1. Al(111) on top of Ca3PN(100), fit 4: r2SCAN+rVV10 (remark: this method failed a lab check: work of separation) work of separation (WoS) 1.41 J m⁻²
2. NbSe2(0001) on top of CoSi(111): r2SCAN+rVV10 work of separation (WoS) 2.16 J m⁻², d_min (film–substrate) 2.31 Å, work function difference (film minus the substrate) 0.938 eV
3. MgBe2N2(0001) on top of CuGaSe2(103): r2SCAN+rVV10 work of separation (WoS) 0.497 J m⁻², d_min (film–substrate) 1.99 Å, interface dipole barrier -0.662 eV
4. Nb3Au(100) on top of Sb2Se3(100): r2SCAN+rVV10 (remark: this method failed a lab check: work of separation) work of separation (WoS) 2.59 J m⁻²
5. WSi2(001) on top of LiPb(10-11): r2SCAN+rVV10 work of separation (WoS) 1.64 J m⁻², d_min (film–substrate) 2.70 Å, work function difference (film minus the substrate) 0.561 eV
6. In2Se3(10-10) on top of LaVO4(001): r2SCAN+rVV10 work of separation (WoS) 0.642 J m⁻², d_min (film–substrate) 2.20 Å, interface dipole barrier 0.593 eV
7. PbS(111) on top of NdCuS2(001): r2SCAN+rVV10 work of separation (WoS) 0.499 J m⁻², d_min (film–substrate) 2.76 Å, interface dipole barrier -0.606 eV
8. Ta2Ni(110) on top of Au(111): r2SCAN+rVV10 work of separation (WoS) 4.13 J m⁻², d_min (film–substrate) 2.74 Å, work function difference (film minus the substrate) -1.32 eV